formula, functional, result
"trigonal PtS2(0001)/TiO2(110) [P42/mnm] heterojunction, lattice match 2", r2SCAN+rVV10 with HSE06 band edges, valence band step from TiO2 to PtS2 2.19 eV; conduction band step from TiO2 to PtS2 0.0181 eV
F-43m GaSb(110) on F-43m BeSe(110), r2SCAN+rVV10 with HSE06 band edges, valence band step from BeSe to GaSb 1.95 eV; conduction band step from BeSe to GaSb -0.771 eV
orthorhombic Rb2Se3(110)/cubic Ge(111) heterojunction, r2SCAN+rVV10 with HSE06 band edges, valence band step from Ge to Rb2Se3 -1.25 eV; conduction band step from Ge to Rb2Se3 -0.379 eV
F-43m SiGe(110) on Fddd Ag2SO4(011), r2SCAN+rVV10 with HSE06 band edges, valence band step from Ag2SO4 to SiGe 2.83 eV; conduction band step from Ag2SO4 to SiGe 0.672 eV
tetragonal WO3(001)/pyrochlore Ca2Ta2O7(100) heterojunction, r2SCAN+rVV10 with HSE06 band edges, valence band step from Ca2Ta2O7 to WO3 -1.32 eV; conduction band step from Ca2Ta2O7 to WO3 -3.36 eV
trigonal MgBr2(0001)/orthorhombic SrH2(001) heterojunction, r2SCAN+rVV10 with HSE06 band edges, valence band step from SrH2 to MgBr2 -3.06 eV; conduction band step from SrH2 to MgBr2 -1.81 eV
"cubic CdTe(110)/tetragonal HgCdTe2(100) [zincblende (110)] heterojunction, lattice match 2", r2SCAN+rVV10 with HSE06 band edges, valence band step from HgCdTe2 to CdTe -0.234 eV; conduction band step from HgCdTe2 to CdTe 0.625 eV
rhombohedral BaTiO3(11-20)/cubic InSb(110) heterojunction, r2SCAN+rVV10 with HSE06 band edges, valence band step from InSb to BaTiO3 -3.14 eV; conduction band step from InSb to BaTiO3 0.442 eV
P213 FeSi(110) on F-43m CdTe(110), r2SCAN+rVV10 with HSE06 band edges, valence band step from CdTe to FeSi 0.493 eV; conduction band step from CdTe to FeSi 0.657 eV
hexagonal MoSe2(0001)/tetragonal AgYTe2(100) heterojunction, r2SCAN+rVV10 with HSE06 band edges, valence band step from AgYTe2 to MoSe2 0.662 eV; conduction band step from AgYTe2 to MoSe2 0.626 eV
orthorhombic PbZrO3(011)/hexagonal MoTe2(0001) heterojunction, r2SCAN+rVV10 with HSE06 band edges, valence band step from MoTe2 to PbZrO3 -1.58 eV; conduction band step from MoTe2 to PbZrO3 0.748 eV
Fm-3m RbF(100) on Ia-3 Sc2O3(110), r2SCAN+rVV10 with HSE06 band edges, valence band step from Sc2O3 to RbF -3.01 eV; conduction band step from Sc2O3 to RbF -0.949 eV